| Crystal | Space group | Case | Method | Remark | Griffith work of fracture after relaxation (both fracture surfaces together) [J m-2] |
|---|---|---|---|---|---|
| Cu | Fm3̄m | cleavage through a sheet of Ag on Cu sites in the (111) plane, 1 Ag per 2 primitive in-plane unit cells (planar density 9.04 × 10¹⁴ cm⁻²), electrically neutral cell, fracture plane between layers initially 2.06 Å apart | r2SCAN | not checked against measurements | 2.42 |